{"compound": "Ag1 Al2 Ti1", "space_group": "R3m", "system": "on the lattice of TiCuAl2", "method": "DFT (PBE)", "near-Fermi-level density of states (DOS, window half-width ≈ 0.2 eV) [states/eV per atom]": 0.632, "mean Fermi speed [10⁵ m/s]": 3.031, "free-carrier plasma energy averaged over all directions [eV]": 3.854, "free-carrier plasma energy in the ab plane [eV]": 4.399, "orientationally averaged ρλ figure of merit [10⁻¹⁶ Ω m²]": 15.82, "resistivity–mean free path product in the basal plane [10⁻¹⁶ Ω m²]": 12.94}
{"compound": "palladosilicide (Pd2Si)", "system": "-3% biaxial strain in the (0001) plane, other dimensions held", "method": "DFT-LDA", "near-Fermi-level density of states (DOS, window half-width ≈ 0.2 eV) [states/eV per atom]": 0.193, "E_strained − E_unstrained [meV/atom]": 40.21, "mean in-plane stress (negative in compression) [GPa]": -17.26}
{"compound": "As1 Ba1 Cl1 Mg1", "space_group": "P4/nmm", "method": "DFT (PBE)", "near-Fermi-level density of states (DOS, window half-width ≈ 0.2 eV) [states/eV per atom]": 0.159}
{"compound": "Al1 C2 Ga1 Mn6", "space_group": "Fm-3m", "system": "-1.6% uniaxial strain along [111]", "method": "DFT (PBE)", "remark": "doubtful", "near-Fermi-level density of states (DOS, window half-width ≈ 0.2 eV) [states/eV per atom]": 0.710}